Computed values

| Crystal | Space group | System | Method | RMS displacement of Ga along one axis at 298 K (r2SCAN) [angstrom] |
|---|---|---|---|---|
| Hf2GaC | P63/mmc | element: Ga | r2SCAN, harmonic | 0.105 |